Calculated properties

MoPt intermetallic (space group Pmma), -2.4% biaxial strain parallel to (010)
functional: r2SCAN
remark: without LO-TO splitting
highest Γ-point phonon frequency: 242 cm-1

Ta2Mn intermetallic (space group I4/mcm)
functional: HISS
net spin moment: 0.58 μB per atom

CVMo (space group P2/m)
functional: LDA
average DOS within approximately ±0.4 eV of the Fermi level: 0.520 states/eV per atom

Na3Ba2CaP2Bi (space group Amm2)
functional: r2SCAN+D4
hole eff. mass (directional harmonic avg.): 0.372 m₀